First-principles data

When the O interstitial (O_i) in tetragonal Al1 N2 Ti1 [I41/amd] (most stable site, O takes a site of N and pushes that atom out, O next to 2 Al and 3 Ti and 1 N, host N displaced off the lattice sites, O taken from H2O with release of H2) is calculated with PBEsol on rescaled r2SCAN geometries (remark: not checked against measurements), the solution energy E_sol excluding zero-point energy is 3.18 eV and the ZPE-corrected solution energy (ZPE from r2SCAN) is 2.97 eV.
When a Pt atom occupying a Ti lattice site (Pt_Ti) in hexagonal pentatitanium trisilicide [P63/mcm] (most favorable crystallographically distinct site, rich conditions limited only by the pure elements or spontaneous vacancies, no other intermetallics or compounds included) is calculated with DFT-r2SCAN (remark: not checked against measurements; a lower electronic state may exist), the dissolution energy of Pt from bulk Pt (Ti-rich) is 0.42 eV and the dissolution energy of Pt from bulk Pt (Si-rich) is -0.89 eV.